Formula	Case	Theory	Remark	Bare-surface work function Φ0 [eV]
bare θ-TaN(0001), ending in Ta	ordered monolayer of the carboxylic acid C5H10O2 (R-COOH → RCOO* + ½ H2, R = butyl), surface density 3.84 molecules per nm², 2 in each cell	optB88-vdW on rev-vdW-DF2 geometries	not checked against measurements; noisy by about 0.05 eV	5.26